Simulation summary

- Bi1 Nb1 O4 (Cmc2_1, #36), +1.5% uniaxial strain along [010]: r²SCAN calculated band gap Eg 2.74 eV [experimental value: unstrained Bi1 Nb1 O4 (phase not stated): band gap 2.6 eV]
- ordered Al0.5In0.5O (I4mm, #107): SevenNet-l3i5 (machine-learned potential) highest Γ-point phonon frequency of the simulation cell 605.4 1/cm, mixing enthalpy with respect to I4/mmm InO and I4/mmm AlO -74.03 meV/atom
- Co3 Cu1 Pt2 (P2/m, #10): r²SCAN DOS within ~0.2 eV of EF 0.654 states/eV per atom, spin polarization P close to the Fermi level -57.74 %, largest local magnetic moment (spin contribution) 2.119 Bohr magnetons
- Ag1 La3 N3 (P4/mmm, #123): GGA-PBEsol electrical resistivity at 300 K 32.9 micro-ohm cm
- Al1 Ta5 (Cmmm, #65): r²SCAN length of lattice vector a 4.522 Å, b-axis length 13.62 Å, lattice constant c 3.438 Å, mass density 14.62 g/cm^3, ⟨dNN⟩ 2.815 Å, mean Ta–neighbor distance (8 nearest neighbors) 2.842 Å
- Au1 Cu2 In1 (P4/mmm, #123): LDA (remark: without LO-TO splitting) highest phonon wavenumber at q = 0 (without LO–TO splitting) 200 1/cm
- ordered CuAl0.5Ga0.5O2 (P-6m2, #187), 2 + 2 superlattice: GGA-PBEsol average high-frequency dielectric constant 5.786, average lattice thermal conductivity at room temperature 30.52 W m⁻¹ K⁻¹, κL (⊥ c, 300 K) 26.96 W m⁻¹ K⁻¹, c-axis component of the lattice thermal conductivity tensor at room temperature 37.65 W m⁻¹ K⁻¹, mean phonon thermal conductivity κph at room temperature, excluding phonon-isotope scattering 31.00 W m⁻¹ K⁻¹, n∞ (orientational average) 2.405
- SnGe (P-6m2), -0.75% uniaxial strain along [0001]: GGA-PBEsol average volume per atom 28.4 A^3/atom
- B1 Co2 (I4/mcm, #140): TM net magnetic moment μ 0.77 μB per atom [experimental value: saturation moment per atom 0.507 μB (printed per 3d atom)]
- 15R-ZnS, -4.5% uniaxial strain along [1-100]: LDA energy difference ΔE with respect to the unstrained lattice 11.39 meV/atom, axial stress under uniaxial loading (tensile positive) -4.121 GPa
- In1 Ti3 (Pm-3n, #223): LDA formation energy -0.22 eV/atom
- A-type Y2O3 (P-3m1), +3.6% shear strain between [0001] and [11-20]: r²SCAN ⟨dNN⟩ 2.259 Å, min. Y–1NN distance 2.196 Å, d_max from Y to its first coordination shell 2.621 Å
- Pb1 Si1 Sn2 (P-6m2, #187), -2% uniaxial strain along [0001]: r²SCAN mean lateral strain ε_lat 0.490 %
- ScTa2Ru3 (P4/mmm), on the lattice of LaTa2Ru3: LAK DOS within ~0.2 eV of EF 0.651 states/eV per atom
- ordered Sn0.5Ge0.5O2 (I-4m2, #119), at 5 GPa: GGA-PBEsol (remark: without LO-TO splitting) highest phonon wavenumber at q = 0 (without LO–TO splitting) 817 1/cm
- Lu3Zn2Ga (P4/mmm): HSE calculated band gap Eg 0.00 eV
- BaPdSb (P-6m2): r²SCAN electron MFP at room temperature 6.626 nm
- Co1 Ge2 (P-62m, #189): r²SCAN DOS within ~0.2 eV of EF 0.590 states/eV per atom, largest local magnetic moment (spin contribution) 1.074 Bohr magnetons
- ordered PbSe0.8Te0.2 (R-3m, #166), at 2 GPa: optB88-vdW calculated direct band gap 0.397 eV
- H4 K4 S1 Te3 (P1, #1): GGA-PBEsol (remark: doubtful) average high-frequency dielectric constant 6.601, n∞ (orientational average) 2.569
- Al3 In1 Sb5 Tl1 (Imm2, #44): r²SCAN average volume per atom 32.0 A^3/atom
- VMnRu2 (P4/mmm): r2SCAN-L DOS within ~0.2 eV of EF 0.601 states/eV per atom, average Fermi velocity 3.583 10⁵ m/s, spin polarization P close to the Fermi level 34.71 %, largest local magnetic moment (spin contribution) 3.320 Bohr magnetons
- In1 Si1 Te3 (P-31m, #162): r2SCAN+SOC (remark: doubtful: it includes the strain energy of another functional's geometry) formation energy -0.30 eV/atom
- Mg6 O1 S3 Se2 (P1, #1): GGA-PBEsol me* 0.23 m_0